At the DFT-PBEsol level, wurtzite GaN with In on 33.3% of the cation sites (stress-free, one quasi-random Ga32In16N48 cell) (remark: not checked against measurements) shows an ε_⊥^S (static, E ⊥ c) of 11.55 and a static dielectric constant parallel to c at constant strain, ε_∥^S of 12.80.
At the DFT (LDA) level, wurtzite GaN doped with 25% Sc on the cation sites, with the dopants aligned in continuous columns along the c axis (variable-cell relaxation to zero stress, Ga36Sc12N48 supercell) (remark: not checked against measurements) shows an ε_⊥^S (static, E ⊥ c) of 10.68 and a static dielectric constant parallel to c at constant strain, ε_∥^S of 12.43.
According to DFT-PBEsol, wurtzite-type Al0.83Sc0.17N with lanthanum substituted on 16.7% of the cation sites (zero pressure, one Al32Sc8La8N48 SQS) has an ε_⊥^S (static, E ⊥ c) of 13.15 and a static dielectric constant parallel to c at constant strain, ε_∥^S of 16.34.
At the hybrid DFT (HSE06) level, wurtzite AlN with Zn on 2.08% of the cation sites and O on 2.08% of the anion sites (stress-free, one quasi-random Al47ZnN47O cell) shows an ε_⊥^S (static, E ⊥ c) of 7.76 and a static dielectric constant parallel to c at constant strain, ε_∥^S of 9.17.
According to hybrid DFT (HSE06), wurtzite AlN alloyed with Mg and Ge at 16.7% and 16.7% of the cation sites, respectively (zero pressure, one Al32Mg8Ge8N48 SQS) has an ε_⊥^S (static, E ⊥ c) of 8.17 and a static dielectric constant parallel to c at constant strain, ε_∥^S of 9.39.
At the DFT-PBEsol level, wurtzite-type GaN with yttrium substituted on 33.3% of the cation sites ((0001)-oriented film at -1% biaxial strain, single Ga32Y16N48 special quasirandom structure) (remark: not checked against measurements) shows an ε_⊥^S (static, E ⊥ c) of 12.04 and a static dielectric constant parallel to c at constant strain, ε_∥^S of 14.99.
At the DFT-PBEsol level, wurtzite-type AlN with indium substituted on 33.3% of the cation sites ((0001)-oriented film at -3% biaxial strain, single Al32In16N48 special quasirandom structure) (remark: not checked against measurements) shows an ε_⊥^S (static, E ⊥ c) of 9.21 and a static dielectric constant parallel to c at constant strain, ε_∥^S of 10.55.
At the DFT (LDA) level, hexagonal wurtzite ZnO with 2.08% anion-site S doping (variable-cell relaxation to zero stress, Zn48O47S supercell) (remark: not checked against measurements) shows an ε_⊥^S (static, E ⊥ c) of 9.45 and a static dielectric constant parallel to c at constant strain, ε_∥^S of 10.21.
At the DFT-PBEsol level, wurtzite AlN with Gd on 33.3% of the cation sites (stress-free, one quasi-random Al32Gd16N48 cell) shows an ε_⊥^S (static, E ⊥ c) of 11.36 and a static dielectric constant parallel to c at constant strain, ε_∥^S of 14.49.
At the DFT (r2SCAN) level, wurtzite-type Al0.75Sc0.25N with boron substituted on 8.33% of the cation sites (zero pressure, one Al32Sc12B4N48 SQS) shows an ε_⊥^S (static, E ⊥ c) of 9.72 and a static dielectric constant parallel to c at constant strain, ε_∥^S of 12.16.
According to hybrid DFT (HSE06), Ce-doped wurtzite Zn0.67Mg0.33O with Ce on 4.17% of cation sites and charge-compensating vacancies on 4.17% of cation sites (zero pressure, one Zn28Mg16Ce2O48 SQS) (remark: not checked against measurements) has an ε_⊥^S (static, E ⊥ c) of 7.65 and a static dielectric constant parallel to c at constant strain, ε_∥^S of 10.30.
At the DFT-PBEsol level, wurtzite GaN alloyed with Li and Ta at 8.33% and 8.33% of the cation sites, respectively (zero pressure, one Ga40Li4Ta4N48 SQS) (remark: not checked against measurements) shows an ε_⊥^S (static, E ⊥ c) of 11.45 and a static dielectric constant parallel to c at constant strain, ε_∥^S of 15.92.